Within B2GP-PLYP-D3(BJ)//ωB97X-D3(BJ), electron-impact cracking of Co(CO)(NO)(PH3) gas to Co(NO)(PH3)⁺ + CO + 2e⁻ (remark: not checked against measurements; a ground state's spin is unsure) is found to have a thermodynamic energy threshold E_thr at 0 K of 8.62 eV.

the gas-phase dissociative electron attachment e⁻ + IrOCl2 → IrCl2 + O⁻ was studied in ωB97M-V//ωB97X-D3(BJ) (remark: not checked against measurements; unsure, as CCSD(T) disagrees), where its thermodynamic energy threshold E_thr at 0 K equals 2.52 eV.

The reaction CF3C2H4SH → C3H4F3S* + H* (by S-H scission, opening one of the surface's Si-O bonds) on methylated amorphous SiO2 (a model of SiOCH), with 2.8 Si-CH3 and 1.4 OH per nm² (1.45 nm² cell, gas at 10 Pa) was studied in transition-state theory on optB88-vdW//r2SCAN+rVV10 (remark: r2SCAN+rVV10 missed its lab check on sticking probabilities; one patch of a glass that a learned potential made; the slab may have a lower form; with estimated vibrations), where its log10 k_fwd (k_fwd in s⁻¹, adsorbed reactant) at 250 °C equals -2.0.

Within RPBE//rev-vdW-DF2, the reaction CHCHCHCHC* → CCHCHCHC* + H* on Ru(0001) is found to have an ETS − EIS, with the adsorbed reactant as initial state of 0.15 eV.

A C atom (in CH3; bonded to 3 H, and to Al and 2 Ni of the surface) of reacted GaMe3 (split into C2H6Ga (on Ni) and CH3 (on Al and Ni)) on bare NiAl(110) surface (coverage 1.08 per nm²) was studied in PBEsol ΔSCF on r2SCAN+rVV10 geometries (remark: not checked against measurements; other products may be lower), where its C 1s core-level shift relative to C bonded to 3 H and Ga in gas-phase GaMe3, with the work function of the adsorbate-free surface added equals -0.68 eV.

Se-for-S substitution in a freestanding 2H-phase WS2 monolayer was studied in HSE06 hybrid DFT, where its thermodynamically stable charge state with the Fermi level at mid-gap equals 0.00 e and its only stable charge state equals 0.00 e.

Mo5Al22 [Fdd2] was studied in RPBE//rev-vdW-DF2 (remark: not checked against measurements), where its ΔGf(200 °C), harmonic approximation equals -0.224 eV/atom, its ΔGf(300 °C), harmonic approximation equals -0.219 eV/atom and its ΔGf(400 °C), harmonic approximation equals -0.215 eV/atom.

Within HSE06 on r2SCAN geometries, an O atom (bonded to 1 In and 3 Zn; 2.28 Å from the defect) at interstitial H (charge +1; as a hydroxyl; nearest metals In at 2.5 Å, Zn at 2.5 Å, Zn at 2.5 Å, Zn at 2.7 Å and In at 2.8 Å) in amorphous In-Ga-Zn-O (In:Ga:Zn = 1:1:4) (remark: such values missed their lab check; a learned potential made the glass; includes a lasting rearrangement of the glass) is found to have a ¹⁷O NMR quadrupolar coupling parameter C_Q of 3.38 MHz.

Within r2SCAN with semicore states, an O atom (bonded to 1 In and 3 Zn at 1.92 to 2.27 Å) in InGaZnO4 (amorphous, low density, 4.75 g/cm³) (defect-free, quenched sample 4) (remark: such values missed their lab check; a learned potential made the glass) is found to have a ¹⁷O NMR quadrupolar coupling parameter C_Q of -0.60 MHz.

Within CCSD(T)//ωB97X-D3(BJ), dissociative electron capture by CF3COOH in the gas phase giving CF3 + HOCO⁻ (parent molecule: trifluoroacetic acid) (remark: not checked against measurements) is found to have a thermodynamic energy threshold E_thr at 0 K of 2.38 eV.

The reaction 2 Sb (top layer) → Sb2(g) + a dimer vacancy (desorption of a group V dimer) at the two atoms of one dimer (bare Sb and bare Sb) on clean Si(001)-2×1 (2.36 nm² cell) was studied in rev-vdW-DF2//r2SCAN+rVV10 (remark: not checked against measurements; its electronic state is in doubt), where its E_rxn to fully separated products equals 5.21 eV.

CsCl-type LaZn [Pm-3m] (r2SCAN structure) was studied in r2SCAN + SOC + Boltzmann transport with a constant mean free path (remark: not checked against measurements; the lattice has imaginary phonons at 295 K in one or more functionals), where its transverse orbital magnetoresistance ratio averaged over three axes for field times mean free path of 100 T nm equals 0.50 %, its transverse orbital magnetoresistance ratio averaged over three axes for field times mean free path of 1000 T nm equals 14 %, its three-axis-averaged longitudinal orbital magnetoresistance at Bλ = 100 T·nm equals 0.14 % and its three-axis-averaged longitudinal orbital magnetoresistance at Bλ = 1000 T·nm equals 2.7 %.

Within HSE06 on r2SCAN geometries, an O atom (neighbours Ga at 1.82 Å (which has 4 O), Zn at 2.00 Å (5 O), In at 2.19 Å (5 O); 2.64 Å from the defect) at an O vacancy (charge +1; the missing O was bonded to 1 Ga and 2 Zn; nearest metals Zn at 1.7 Å, Ga at 1.7 Å, Zn at 2.3 Å, Zn at 2.6 Å and Ga at 3.3 Å) in amorphous In-Ga-Zn oxide (In:Ga:Zn = 1:3:6) (remark: a learned potential made the glass; this form is never the stable one in HSE06) is found to have a s contribution to the local spin moment in the PAW sphere of 0.004 electrons and a p-electron spin moment of the atom within its PAW sphere of 0.044 electrons.

Within r2SCAN+rVV10, wurtzite AlN with Yb on 33.3% of the cation sites (stress-free, one quasi-random Al32Yb16N48 cell, uniform polarization reversal through the layered hexagonal structure) (remark: this method missed its lab check; real films switch at far lower fields) is found to have an Ec (intrinsic, max. path slope, forward) of 20.3 MV/cm and an intrinsic coercive field from max. dE/dP along the path, backward switching of 20.4 MV/cm.

A B interstitial in PtSi [Pnma] was studied in DFT (PBEsol) (remark: the crystal distorts easily, so it may depend on the cell; a host atom left its site as it relaxed; another form has nearly the same energy), where its relaxation volume V_rel calculated with a supercell of 192 lattice sites equals 11.0 Å³, its shortest defect–Si distance equals 2.01 Å and its QTAIM charge of the B defect atom equals -0.98 e.

the reaction O2* → 2 O* on Al-terminated RuAl(100) precovered with 16.7 O per nm² (1.07 nm² cell) was studied in harmonic transition-state theory on r2SCAN+rVV10//rev-vdW-DF2 (remark: the same calculation in rev-vdW-DF2 missed its lab check on clean surfaces' barriers; the layer has a lower arrangement that the search missed; the barrier may be too high, as the path starts above the reactants' lowest state; the surface itself rearranges; counts from the reactant's rearranged layer; the top may be too high, as its layer is in a higher form than the reactant's; any barrier to entering the layer is left out; no saddle was found on the path), where its log10 of the unblocked reaction probability per gas-surface encounter at 300 °C (no blocking by the layer) equals 0.0.

the gas-phase reaction [GaH2(OMe)]2 → 2 GaH2(OMe) was studied in r2SCAN-D4//PBE0-D3(BJ) (remark: not checked against measurements), where its dissociation enthalpy ΔH at 298 K equals 188.6 kJ mol⁻¹.

NH3-mediated Si–O bond hydrolysis in SiF3–OSiH3 (SiO2 cluster model) in water (3 further explicit waters, etchant at 1 mol/L, associative path) was studied in ωB97M-V/SMD//B3LYP-D4 (remark: this method missed its lab check), where its E_elec(RC) rel. to isolated reactants equals -30.5 kJ mol⁻¹, its electronic energy of INT1 (adduct) relative to the isolated reactants equals -51.7 kJ mol⁻¹, its relative electronic energy of TS2 (2 H transfers, separated reactants as zero) equals -49.5 kJ mol⁻¹, its Eel(INT2, adduct) − Eel(separated reactants) equals -115.6 kJ mol⁻¹, its electronic energy at the third saddle point (forming Si···O bond) with the separated reactants taken as zero equals -85.4 kJ mol⁻¹ and its relative electronic energy of intermediate 3 (adduct, separated reactants as zero) equals -98.5 kJ mol⁻¹.

Within r2SCAN+rVV10, HfCp(NMe2)3 adsorbed on fluorinated wurtzite ZnO(10-10), with 11.9 F per nm² (coverage 0.50 per nm², intact) (remark: the surface is metastable, as it has a lower form; a bond of the surface opens) is found to have a shortest Hf-F bond length between adsorbate and surface of 2.17 Å, a shortest N-Zn bond length between adsorbate and surface of 1.94 Å, a maximum change in Hf–N bond length upon adsorption of 0.286 Å, a maximum change in Hf–C bond length upon adsorption of -0.085 Å and a maximum change in C–N bond length upon adsorption of 0.038 Å.

Within ωB97X-D3(BJ), gaseous RhH2Cl (name: chlorodihydridorhodium) (remark: a species has a lower, rearranged form) is found to have a harmonic vibrational frequency of mode 1 of 6 (ascending order) of 424 1/cm, a harmonic vibrational frequency of mode 2 of 6 (ascending order) of 567 1/cm, a harmonic vibrational frequency of mode 3 of 6 (ascending order) of 576 1/cm, a harmonic vibrational frequency of mode 4 of 6 (ascending order) of 740 1/cm, a harmonic vibrational frequency of mode 5 of 6 (ascending order) of 2325 1/cm and a harmonic vibrational frequency of mode 6 of 6 (ascending order) of 2375 1/cm.

A substitutional Ge impurity at the N site in hexagonal GaN (net spin 0 μB at charge +5 and 1 μB at charge +4, in a metastable form at charge +4) was studied in DD-r2SCAN (remark: it has rearranged away from the named sites; the same atoms are lower as another defect; one charge is never the lowest (negative U); an unsure charge correction; the carrier changes its orbital on the way; such barriers missed their lab check, and real ones can be far lower), where its Eb (Marcus), electron capture, q = +5 equals 0.29 eV, its classical hole capture barrier at charge +4 from the configuration coordinate diagram equals 0.02 eV and its Marcus barrier height for hole trapping at the defect with charge +4 equals 0.02 eV.

half-Heusler ZrNiBi was studied in PBEsol + Boltzmann transport with electron-phonon scattering (remark: the same calculation in r2SCAN missed its lab check on Hall coefficients for a constant mean free path), where its weak-field ordinary Hall coefficient at 295 K equals -2.37 ×10⁻¹⁰ m³/C and its lattice-scattering-limited Hall mobility at 295 K equals 4.8 cm²/(V s).

Within r2SCAN meta-GGA, an O atom (bonded to 2 In and 1 Ga; 3.96 Å from the defect) at interstitial H (charge -1; as H on metal; nearest metals In at 1.8 Å, Ga at 2.7 Å, In at 2.9 Å, Ga at 3.3 Å and Ga at 3.7 Å) in amorphous In-Ga-Zn-O (In:Ga:Zn = 2:2:1) (remark: not checked against measurements; a learned potential made the glass; usually not the lowest form at this charge; includes a lasting rearrangement of the glass; without the cell's charged background, about 0.2 eV higher per unit of positive charge; with the core hole its sign may differ) is found to have an initial-state O 1s binding energy relative to the average for oxygen in the defect-free film of -0.27 eV and an O 1s binding energy shift without final-state effects, relative to the same atom in the absence of the defect of -0.01 eV.

Within ωB97M-V//PBE0-D3(BJ), the gas-phase reaction InH2(iBu) → InH3 + Me2C=CH2 (remark: not checked against measurements) is found to have a ΔH^‡(298 K), single step of 126.5 kJ mol⁻¹, a Gibbs free energy of activation at 298 K and 1 bar (one step) of 131 kJ mol⁻¹, a Gibbs free energy of activation at 500 K and 1 bar (one step) of 133 kJ mol⁻¹ and a Gibbs free energy of activation at 700 K and 1 bar (one step) of 134 kJ mol⁻¹.

Within B2GP-PLYP-D3(BJ)//ωB97X-D3(BJ), gaseous TiH2Cl (name: chlorodihydridotitanium) (remark: not checked against measurements) is found to have an ionisation energy (vertical) of 8.99 eV, an adiabatic ionization potential with rearrangement of the cation of 7.37 eV, an electron affinity (vertical) of 1.15 eV, an EA (adiabatic) of 1.47 eV and an E(neutral) − E(anion) at the anion's equilibrium geometry of 1.76 eV.

the gas-phase reaction BH2Br → BBr + H2 was studied in rev-vdW-DF2//PBE0-D3(BJ) (remark: the same calculation in ωB97M-V missed its lab check on main-group barriers), where its ΔH‡_298 (single step) equals 350.2 kJ mol⁻¹.

An oxygen–zirconium divacancy in ordered Hf0.5Zr0.5O2 [Pc] (polar orthorhombic phase, Hf and Zr in alternate (001) planes, charge -1, spin 1/2, on the O site with 1 Hf and 2 Zr at a mean 2.11 Å, about C1 symmetry, nucleus: O with 2 Hf at 2.09 Å, 1 O at 2.21 Å and 1 Zr at 2.73 Å, with the most spin) was studied in DD-PBE0 on HSE06 geometries (remark: this charge is never the stable one), where its isotropic ¹⁷O HFCC equals -39.7 MHz, its ¹⁷O anisotropic hfi parameter (A∥ − a)/2 equals -107 MHz, its ¹⁷O quadrupole coupling constant equals -11.1 MHz and its atomic spin population (Voronoi partitioning) equals 0.686 electrons.

the gas-phase dissociative electron attachment e⁻ + GeMe(NMe2) → GeMe⁻ + NMe2 was studied in B2GP-PLYP-D3(BJ)//ωB97X-D3(BJ) (remark: not checked against measurements), where its thermodynamic energy threshold E_thr at 0 K equals 2.61 eV.

A C atom (bonded to 2 H and 2 C; C-C 1.51 to 1.52 Å) of intact adsorbed BuSH on Mo(110) with one threefold-site O atom per two top-layer Mo atoms (2×1 periodicity) (coverage 0.89 per nm²) was studied in r2SCAN on r2SCAN+rVV10 geometries (remark: at best metastable, as a reacted form is lower), where its ground-state partial charge on C from Bader analysis equals 0.02 e, its final-state Bader charge of C, including the core-hole charge equals -1.08 e and its increase in the adsorbate's Bader electron population with the core hole (an overestimate of the charge transfer) equals 0.38.

Within PBEsol on HSE06 geometries, a substitutional P impurity at the Si site in zircon-type HfSiO4 (charge -2, spin 1/2, about C1 symmetry, nucleus: P with 3 O at 1.66 to 1.80 Å and 1 Si at 2.44 Å, part of the defect and with the most spin) (remark: this charge is never the stable one; the isotropic part lacks core polarization; in a test radical the isotropic part was over 25% off the all-electron value) is found to have an isotropic ³¹P hyperfine coupling constant of 1660 MHz and an axial hyperfine parameter b of phosphorus-31 (with A∥ = a + 2b) of 167 MHz.

gaseous PPhCl2 (name: dichloro(phenyl)phosphine) was studied in ωB97M-V//ωB97X-D3(BJ), where its energy change on structural relaxation of the cation after vertical ionization equals -0.84 eV and its energy of the relaxed anion relative to the anion at the neutral geometry equals -0.96 eV.

Within r2SCAN with semicore states, an O atom (bonded to 1 In and 3 Zn at 1.96 to 2.34 Å) in amorphous indium zinc oxide with an atomic In:Zn ratio of 1:3 (defect-free, quenched sample 4) (remark: such values missed their lab check; a learned potential made the glass) is found to have a ¹⁷O NMR quadrupolar coupling parameter C_Q of 3.04 MHz.